DFT results

crystal & space group & system & functional & remark & result & expt. \\
\hline
C$_{3}$Hf$_{2}$Nb & Immm, orthorhombic & - & r²SCAN & - & density of states within about 0.4 eV of the Fermi level 0.225 states/eV per atom & - \\
ordered InTe$_{0.5}$Se$_{0.5}$ & R3m, rhombohedral & sheet, 2 layers & HSE06@PBE & - & calculated smallest direct gap 1.392 eV & - \\
SnWO5 & Pmc21 & - & RPBE & - & energy of formation -1.6 eV/atom & - \\
RuCoSi2 & - & (001) film, about 9 Å thick, with Pt for the outermost Ru & GGA-PBEsol & - & work function 4.9 eV & - \\
4H hexagonal silver & - & (10$\bar{1}$0) facet, 4.9 Å film & SCC-DFTB (tight binding) & doubtful & surface energy 1.0 J/m2 & Ag (Fm-3m): mean surface energy 1.1 J/m² \\
BiO$_{6}$Ru$_{2}$Ti & R3, rhombohedral & - & revPBE & - & largest spin moment on one atom 0.290 μB & - \\
CrGeTe$_{2}$ & Pnnm, orthorhombic & (001) facet, 4.0 Å film & GGA-PBEsol & - & work function 4.3 eV & - \\
coccinite (mercuric iodide) & - & sheet, 3 layers & GLLB-SC & - & mean electron mass 0.27 m_e & - \\